First-principles data

## Ti3C2As (P6_3/mmc, no. 194), face: (1 0 0), rich: As
DFT (r2SCAN) results
surface energy of the most stable (100) termination in the As-rich limit: 1.78 J m-2
WF of the (100) termination with the lowest surface energy at the As-rich chemical potential limit: 4.44 eV